DFT results

DFT-r2SCAN run on ZrWO5 (I4mm) finished: calculated smallest direct gap = 1.802 eV
DFT-PBEsol run on O13P2Pb4Sn2 (#44) finished: ρ_calc = 8.532 g cm⁻³, nearest-neighbor distance averaged over all atoms = 1.917 Å, lattice parameter a = 7.184 Å, b lattice parameter = 7.201 Å, c = 10.05 Å, mean P-site bond distance (CN = 6) = 1.771 Å